| formula | symmetry | system | functional | remark | result |
|---|---|---|---|---|---|
| supported Ta cluster of 3 atoms on α-SiO2(101) (cristobalite) with 4.9 single SiOH/nm² | - | - | r2SCAN+rVV10 | this method missed its lab check; reactions weren't searched for, so a lower one may exist | energy of the surface-bond-breaking configuration relative to the lowest-energy intact configuration -4.99 eV |
| the reaction Al(CH3CH(CH3)O)I2* → Al(CH3CH(CH3)O)I* + I* on Al-terminated γ-TiAl(110) | - | - | rev-vdW-DF2 | this method puts whole depositions too far uphill | reaction energy relative to isolated adsorbed species, without coadsorbate interactions 0.16 eV |
| detachment of CH2CHCHCH from surface-bound Mo(CH2CHCHCH), with both CH2CHCHCH and Mo staying adsorbed, on Mo(110) | - | - | RPBE//rev-vdW-DF2 | - | activation energy (Ea) relative to the adsorbed reactant state 0.51 eV |
| loss of one H atom from adsorbed SiHF2 to the Rh(211) surface, leaving SiF2* and H* | - | - | rev-vdW-DF2 | not checked against measurements | reaction energy relative to isolated adsorbed species, without coadsorbate interactions -1.21 eV |
| individual Y atom on a free-standing 1H-WS2 membrane with a hole of one W atom and the six S atoms bonded to it | - | - | r2SCAN+rVV10 | not checked against measurements; the empty opening is metastable; leaving the opening costs more | energy barrier for passing through the monolayer from the landing site 0.64 eV |
| amorphous InGaZnO4 | - | H atom (nearest O at 0.974 and 2.12 Å; its O has Zn at 2.06 Å (which has 4 O), Zn at 2.08 Å (5 O), In at 2.23 Å (7 O)) at an O vacancy holding two H (charge +1; as one H on metal and a hydroxyl; the missing O was bonded to 1 In and 2 Ga; nearest metals Ga at 2.0 Å, Ga at 2.2 Å, In at 2.3 Å, Zn at 2.9 Å and Zn at 3.0 Å) | r2SCAN | a learned potential made the glass; it may ionize in a larger cell; this form is never the stable one in HSE06 | s-orbital spin population in the atom's PAW sphere -0.002 electrons |
| Mo(NH3)(PF3) bound to the (001) face of β-Mo2N terminated by both molybdenum and nitrogen | - | - | rev-vdW-DF2 | some starts fell apart, so it may be short-lived | longest N–H bond in the adsorbed species 1.03 angstrom |
| reaction Ir(Me-amd)(CO)2(g) → Ir(s) + 1/2 CH3CHNCH3(g) + 1/2 CH3NCCH2(g) + CH2NH(g) + 2 CO(g) | - | Me-amd: N,N'-dimethylacetamidinate | r2SCAN+rVV10//rev-vdW-DF2 | this method missed its lab check, putting depositions too far uphill | ΔE_elec of reaction 3.29 eV; ΔG_rxn (200 °C, each gas at 1 bar) 0.91 eV; ΔG_rxn (300 °C, each gas at 1 bar) 0.47 eV; ΔG_rxn (400 °C, each gas at 1 bar) 0.04 eV |
| bare Cu(111) surface | - | ordered monolayer of the alcohol C4H10O (R-OH → RO* + ½ H2, R = butyl) | optB88-vdW on rev-vdW-DF2 geometries | this kind of calculation missed its lab check | surface coverage that minimizes the energy per molecule (out of 3.64, 4.55 and 5.21) 3.64 molecules/nm² |
| SrAg5 | P6/mmm | (10-11) surface orientation, in-plane transport direction orthogonal to [-12-10], no grain boundaries, purely diffuse surface scattering | r2SCAN + a Boltzmann size-effect model | not checked against measurements; its bulk resistivity comes from a calculation that missed its lab check | resistivity at 295 K for a film thickness of 5 nm 23.8 μΩ·cm; resistivity at 295 K for a film thickness of 10 nm 15.8 μΩ·cm; resistivity at 295 K for a film thickness of 20 nm 11.5 μΩ·cm |
| bare hexagonal La2O3(0001) surface | - | surface O atom (bonded to 3 La, and to Mo of the adsorbate; 0.1 Å below the adsorbate-free surface's top heavy atom) beside the adsorbed product of the step MoO2Cl2 → MoO2Cl* + Cl*, areal coverage of 0.83 per square nanometer | HSE06 ΔSCF on r2SCAN+rVV10 geometries | its lab check passed, but had no case like this; the substrate's O line converged slowly; the product may have lower forms; a little less sure, as it converged slowly | O 1s CLS relative to the substrate component 0.42 eV |
| slab model of the orthorhombic Pbcn Hf0.5Zr0.5O2 (111) surface (free-standing, 3 cation layers) | - | Miller indices referred to a 4.9 × 5.7 × 5.2 Å cell, alternating Hf and Zr planes, clean surface | one-shot HSE06 on r2SCAN+rVV10 orbitals and geometries | not checked against measurements | bulk energy difference ΔE, parent phase minus monoclinic (P21/c) phase 82.2 meV per cation |
| the gas-phase reaction SiH3(hfac) → SiH3 + hfac | - | hfac: hexafluoroacetylacetonato | a collision-limit estimate on ωB97M-V//PBE0-D3(BJ) | not checked against measurements | upper-bound log10 k(p→∞) at 200 °C, with k in s⁻¹ -25.7; upper-bound log10 k(p→∞) at 300 °C, with k in s⁻¹ -17.9; upper-bound log10 k(p→∞) at 400 °C, with k in s⁻¹ -12.3 |
| otherwise H-covered 4H-SiC(000-1) with bilayer steps | - | reaction Al(CH3)3(g) → Al(CH3)2* + CH3* (dissociative adsorption) at two neighbouring atoms of a step's edge (bare Si and bare Si), 2.62 nm² cell | RPBE//r2SCAN+rVV10 | not checked against measurements; a structure isn't fully relaxed; its electronic state is in doubt | adsorption energy before reaction (negative if bound) -0.49 eV; product energy referenced to the separated reactants -1.80 eV |
| isolated system of one neutral chlorine atom and one neutral hafnium atom | - | spin-polarized (unrestricted), lowest state found | scalar-relativistic r2SCAN | - | expectation value of the S² operator with the atoms 0.3 Å apart 0.75; expectation value of the S² operator with the atoms 0.35 Å apart 0.76; expectation value of the S² operator with the atoms 0.4 Å apart 0.75; expectation value of the S² operator with the atoms 0.45 Å apart 0.75; expectation value of the S² operator with the atoms 0.5 Å apart 0.75; expectation value of the S² operator with the atoms 0.6 Å apart 0.75 |
| MnP-type NiSi(010) with one adsorbed N atom per cell | - | 114 Å² surface cell | r2SCAN + Boltzmann transport | this method missed its lab check on pure metals | degree of diffuse electron scattering, 1 - p (0 when purely specular) 0.737; resistivity size-effect coefficient per surface, Δρ × t, thick-film limit, average over current directions 15.98 μΩ cm nm; excess resistivity × film thickness per surface, thick-film limit, for current flow along [100] 12.63 μΩ cm nm; excess resistivity × film thickness per surface, thick-film limit, for current flow along [001] 19.33 μΩ cm nm; diffuse surface scattering cross section per defect 39.2 Å²; Δ(ρd) at 1 defect/nm², relative to the clean surface 8.50 μΩ cm nm |